DFT results

Gd2Fe12P7 (space group Pm)
functional: r²SCAN
atomic volume: 13 Å³ per atom

AlCdSSb (space group Pmn2_1), temperature: 300, grain: 20
functional: Boltzmann equation in the hybrid HSE06
direction-averaged lattice thermal conductivity κ_lat at 300 K from the HSE06 phonon BTE: 8.16 W/(m K)
HSE06 Boltzmann-transport lattice thermal conductivity κl along the poorest-conducting direction at 300 K: 6.83 W/(m K)
κL,max/κL,min at 300 K (HSE06, BTE): 1.38
average phonon broadening relative to mode frequency at 300 K from the BTE with the HSE06 hybrid functional: 1.09 %
off-diagonal share of the lattice thermal conductivity at 300 K in an HSE06 BTE calculation: 0.61 %
HSE06 mean lattice thermal conductivity κ_lat at 300 K including boundary scattering in 20 nm grains: 1.705 W/(m K)

MnScSi (space group P-62m)
functional: r²SCAN
shear elastic modulus: 74 GPa
Young's modulus E: 176 GPa

LuGaO3 (space group P63cm)
functional: r²SCAN
formation energy from the elements: -3.0 eV atom⁻¹